Simulation summary

When the (1 0 0) τ7-Fe2Al3Si3 surface (nonmagnetic calculation) is calculated with r²SCAN, the work function is 4.35 eV.